DFT results

AlRhHf (space group Pnma) by optPBE-vdW → density of states within about 0.4 eV of the Fermi level 0.504 states/eV per atom
Ir6Hf2B (space group Fm-3m) by DFT-PBEsol → density of states within about 0.4 eV of the Fermi level 0.364 states/eV per atom
Zn10AuPd3Mg2 (space group Cm) by DFT-PBEsol → density of states within about 0.4 eV of the Fermi level 0.293 states/eV per atom, energy of mixing from MgPd2Zn5 and MgAu2Zn5 in the Immm structure 0.201 meV/atom
Ga3Co2Ca (space group Cmcm), cadmium-on-gallium substitution (9-fold site), on 1 of 12 sublattice sites by SG4 → density of states within about 0.4 eV of the Fermi level 0.737 states/eV per atom
Y8GeTe3Se3 (space group R-3m) by optPBE-vdW → density of states within about 0.4 eV of the Fermi level 0.473 states/eV per atom
PtRh3Sr2 (space group R-3m) by vdW-DF-cx → density of states within about 0.4 eV of the Fermi level 0.960 states/eV per atom
Ni12Co5Fe (space group Cmmm), neutral cobalt-site vacancy (site 3 of 3), 36 atoms per supercell by DFT (r2SCAN) → density of states within about 0.4 eV of the Fermi level 0.908 states/eV per atom, spin polarisation near the Fermi level -70.34 %, net spin moment of the cell 39.84 μB, largest spin moment on one atom 3.147 μB
Ga2Ca8Si (space group C2/m) by DFT-PBEsol → density of states within about 0.4 eV of the Fermi level 0.602 states/eV per atom
Zr5Ge3 (space group Fmmm), Si substituting for Ge (9-fold site), 1 in 12 by GAM → density of states within about 0.4 eV of the Fermi level 0.897 states/eV per atom
Nb5Si3 (space group Fmmm) by optB88-vdW → density of states within about 0.4 eV of the Fermi level 0.430 states/eV per atom
Al4AgAu3La2 (space group C222), tin-on-aluminum substitution (site 2 of 3), on 1 of 12 sublattice sites by r2SCAN+SOC → density of states within about 0.4 eV of the Fermi level 0.473 states/eV per atom
AgAu2Mg2 (space group P4/mbm) by DFT (LDA) → density of states within about 0.4 eV of the Fermi level 0.300 states/eV per atom